HSE06 ΔSCF on r²SCAN geometries predicts that an O atom (of a hydroxyl; neighbours Zn at 1.99 Å (which has 5 O), Ga at 2.01 Å (5 O), Zn at 2.25 Å (4 O); H at 0.989 Å; 0.99 Å from the defect) at interstitial H (charge +1; as a hydroxyl; nearest metals Ga at 2.5 Å, Zn at 2.5 Å, Zn at 2.7 Å, Ga at 2.7 Å and Ga at 2.8 Å) in InGaZnO₄ in the amorphous state (remark: a learned potential made the glass; includes a lasting rearrangement of the glass; without the cell's charged background, about 0.2 eV higher per unit of positive charge) has a core-level O 1s binding-energy shift (relative to its element's mean in the defect-free film) of 1.05 eV.